{"formula": "chalcopyrite MgGeSb2", "case": "lithium on the magnesium site", "xc": "DFT-HSE06", "ε(0/−) − Ev [eV]": 0.02, "Ec − ε(0/−) [eV]": 0.98}
{"formula": "Ag2GaBO4", "sg": "No. 82", "case": "magnesium on the gallium site", "xc": "r2SCAN with HSE06 band edges", "remark": "further charges may be stable", "ε(0/−) − Ev [eV]": 1.31, "Ec − ε(0/−) [eV]": 0.77}
{"formula": "HgZn2Te3", "sg": "No. 9", "case": "tellurium-on-mercury antisite defect", "xc": "DFT-HSE06", "remark": "further charges may be stable", "ε(2+/+) − Ev [eV]": 0.10, "Ec − ε(2+/+) [eV]": 1.34, "ε(+/0) − Ev [eV]": 0.36, "Ec − ε(+/0) [eV]": 1.08, "ε(0/2−) − Ev [eV]": 1.23, "Ec − ε(0/2−) [eV]": 0.21}
{"formula": "HfO2", "sg": "Pca21", "case": "Zr on Hf's site next to a vacancy of O", "xc": "DFT-HSE06", "ε(2+/+) − Ev [eV]": 3.69, "Ec − ε(2+/+) [eV]": 2.40, "ε(+/0) − Ev [eV]": 3.83, "Ec − ε(+/0) [eV]": 2.25, "ε(0/−) − Ev [eV]": 5.21, "Ec − ε(0/−) [eV]": 0.87}
{"formula": "LiTa3O8", "sg": "C2/c", "case": "Mn on Li's site", "xc": "r2SCAN with HSE06 band edges", "remark": "further charges may be stable", "ε(5+/3+) − Ev [eV]": 0.35, "Ec − ε(5+/3+) [eV]": 4.59, "ε(3+/2+) − Ev [eV]": 1.90, "Ec − ε(3+/2+) [eV]": 3.04, "ε(2+/+) − Ev [eV]": 2.38, "Ec − ε(2+/+) [eV]": 2.56}
{"formula": "4H-SiC", "case": "arsenic on the silicon site neighboring fluorine on the carbon site", "xc": "DFT-r2SCAN", "remark": "at or just beyond a band edge in HSE06", "ε(3+/2+) − Ev [eV]": -0.44, "ε(0/−) − Ev [eV]": 2.75}
{"formula": "gray Se", "case": "substitutional arsenic", "xc": "DD-RSH-CAM", "ε(0/−) − Ev [eV]": 0.84, "Ec − ε(0/−) [eV]": 0.79}
{"formula": "Ge", "case": "substitutional boron neighboring substitutional nitrogen", "xc": "DFT-r2SCAN", "ε(0/−) − Ev [eV]": 0.35, "ε(−/3−) − Ev [eV]": 0.43, "ε(3−/4−) − Ev [eV]": 0.58}